Simulation summary

When perovskite GdGaO<sub>3</sub> is calculated with HSE, the calculated bandgap is 5.67 eV.

We ran DD-RSH-CAM with spin-orbit coupling on Ba<sub>2</sub>Hf<sub>7</sub>O<sub>16</sub> [R-3, No. 148] and found that its calculated bandgap is 6.85 eV.

We ran r²SCAN0 on calcite-type AlBO<sub>3</sub> [R-3c, No. 167] and found that its calculated bandgap is 9.41 eV.

We ran G0W0 with spin-orbit coupling on Ag2SiS3 [P21/c] and found that its calculated bandgap is 2.63 eV.

We ran r²SCANh on titanite-type CaGe2O5 [C2/c] and found that its calculated bandgap is 4.50 eV.

When CrPS<sub>3</sub> [C2/m, No. 12] is calculated with r²SCAN+rVV10, the calculated bandgap is 0.21 eV.

When SnGe<sub>2</sub>O<sub>6</sub> [P4<sub>2</sub>/mnm, No. 136] is calculated with r²SCAN+rVV10, the calculated bandgap is 2.10 eV.

We ran r²SCAN on Cu3VSe2S2 [Cmm2] and found that its calculated bandgap is 1.04 eV.

When AlGeSe [R-3m, No. 166] is calculated with G0W0 with spin-orbit coupling, the calculated bandgap is 1.58 eV.

We ran HSE on PbIn<sub>2</sub>O<sub>5</sub> [Cmcm, No. 63] and found that its calculated bandgap is 1.57 eV.

When Cu<sub>2</sub>InBSe<sub>4</sub> [I-4, No. 82] is calculated with DD-RSH-CAM with spin-orbit coupling, the calculated bandgap is 2.01 eV.

When Lu<sub>2</sub>Hf<sub>2</sub>O<sub>7</sub> [C2/m, No. 12] is calculated with HSE, the calculated bandgap is 5.76 eV.

We ran HSE on Mg2CdS3 [Cc] and found that its calculated bandgap is 3.63 eV.

When BaCuV<sub>2</sub>O<sub>7</sub> [Pnma, No. 62] is calculated with r²SCAN+U, the calculated bandgap is 2.21 eV.

When Ba4Hf3O10 [I4/mmm] is calculated with an optimally tuned hybrid with spin-orbit coupling, the calculated bandgap is 5.87 eV.

We ran DD-r²SCANH with spin-orbit coupling on Ga<sub>7</sub>BN<sub>8</sub> [Cm, No. 8] and found that its calculated bandgap is 3.87 eV.

When Ba2Nb2TeO10 [Pbca] is calculated with r²SCANh, the calculated bandgap is 4.85 eV.

When SrV<sub>2</sub>O<sub>5</sub> [Pmmn, No. 59] is calculated with r²SCAN+U, the calculated bandgap is 1.69 eV.

When Mg2Al2Se5 [P-3m1] is calculated with an optimally tuned hybrid with spin-orbit coupling, the calculated bandgap is 2.69 eV.

We ran HSE on CaTi(BO<sub>3</sub>)<sub>2</sub> [R-3, No. 148] and found that its calculated bandgap is 4.97 eV.

We ran HSE on Ga<sub>4</sub>SiSb<sub>2</sub>Se [I-42m, No. 121] and found that its calculated bandgap is 0.84 eV.

We ran HSE06+D3 on ThTe<sub>3</sub> [P2<sub>1</sub>/m, No. 11] and found that its calculated bandgap is 0.67 eV.

When Sr<sub>3</sub>As<sub>4</sub> [Fdd2, No. 43] is calculated with G0W0 with spin-orbit coupling, the calculated bandgap is 1.35 eV.

We ran HSE on KCuTiSe<sub>3</sub> [P2<sub>1</sub>/m, No. 11] and found that its calculated bandgap is 0.72 eV.